Simulation summary

| Compound | System | Functional | Remark | ⁷¹Ga quadrupole coupling constant (C_Q) [MHz] |
|---|---|---|---|---|
| InGaZnO4 (amorphous) | Ga atom (bonded to 5 O; 3.45 Å from the defect) at an O vacancy holding one H (charge -1; as H on metal; the missing O was bonded to 1 In, 2 Ga and 1 Zn; nearest metals Zn at 1.8 Å, Ga at 2.2 Å, Ga at 2.4 Å, In at 2.5 Å and Ga at 2.9 Å) | LAK on r2SCAN geometries | such values missed their lab check; a learned potential made the glass; it may ionize in a larger cell; metals trap two of the electrons, and in HSE06 such forms are almost never as stable as charge +1; includes a lasting rearrangement of the glass | -21.1 |